First-principles data

Formula, Case, Theory, Remark, Result
the reaction SiH3CH3* → SiH2CH3* + H* on Si-terminated tetragonal MoSi2(112) precovered with 14.5 F per nm², 1.24 nm² cell, RPBE//rev-vdW-DF2, not checked against measurements; the surface itself rearranges; the layer has a lower arrangement that the search missed; may include a further rebuilding of the surface, reaction energy (each species adsorbed separately) 0.71 eV
dissociation of adsorbed Al(CH3)3Cl into adsorbed Al(CH3)3 and Cl on the Al/Sc-terminated Al3Sc(111) surface, -, optB88-vdW//rev-vdW-DF2, this method puts whole depositions too far uphill; an adsorbate has partly split, reaction energy (each species adsorbed separately) -0.36 eV
the reaction Ir(EtCp)* + H* → Ir* + EtCpH* on Al/Ir-terminated IrAl(110), EtCpH: 1-ethylcyclopentadiene, r²SCAN+rVV10//rev-vdW-DF2, this method puts whole depositions too far uphill, reaction energy (each species adsorbed separately) 1.12 eV
amorphous WO3 with 4.1 OH/nm² (model of the native oxide on W), "reaction SiMe3(NMe2) → SiC5H15N(H)* (in which the surface's O-H bond parts, with what it took from the surface in brackets; SiMe3(NMe2) = (dimethylamino)trimethylsilane), 1.46 nm² cell", optB88-vdW//r²SCAN+rVV10, not checked against measurements; one patch of a glass that a learned potential made, reaction energy (from the separated reactants to the adsorbed products) -1.81 eV